Calculated properties

Calculations on the F_i–Zr_In pair in c-In2O3 (charge +1, spin 1/2, on the In site with 6 O at a mean 2.19 Å, about C1 symmetry, nucleus: In with 6 O at 2.11 to 2.33 Å, 2.33 Å from the atom with the most spin) with r2SCAN on HSE06 geometries (remark: a lower, rearranged state exists) yield a ¹¹⁵In nuclear quadrupole coupling constant of 136 MHz and a local spin population from Voronoi analysis of -0.003 electrons.
Calculations on the O_i–In_Ga pair in monoclinic Ga2O3 (charge -1, spin 1/2, on the Ga site with 6 O at a mean 2.00 Å, about C1 symmetry, nucleus: In with 7 O at 2.10 to 2.29 Å, part of the defect, 2.29 Å from the atom with the most spin) with DD-PBE0 on HSE06 geometries (remark: this charge is never the stable one) yield a ¹¹⁵In nuclear quadrupole coupling constant of 134 MHz and a local spin population from Voronoi analysis of -0.007 electrons.
Calculations on the W_In–N_O pair in monoclinic InGaZnO4 (P2/m) (Ga and Zn ordered in rows, charge +1, spin 1/2, on the In site with 6 O at a mean 2.19 Å and the O site with 1 Ga and 3 In at a mean 2.15 Å, about Cs symmetry, nucleus: In with 6 O at 2.15 to 2.23 Å, 3.32 Å from the atom with the most spin, mean of 2 alike) with DD-PBE0 on HSE06 geometries (remark: sensitive to the k-mesh) yield a ¹¹⁵In nuclear quadrupole coupling constant of 180 MHz and a local spin population from Voronoi analysis of 0.020 electrons.
With DD-PBE0 on HSE06 geometries, we obtain for In on Sn's site next to In on Sn's site in rutile SnO2 (P42/mnm) (charge 0, spin 1, about Cs symmetry, nucleus: In with 6 O at 2.07 to 2.23 Å, part of the defect, 2.23 Å from the atom with the most spin) a ¹¹⁵In nuclear quadrupole coupling constant of -121 MHz and a local spin population from Voronoi analysis of -0.004 electrons.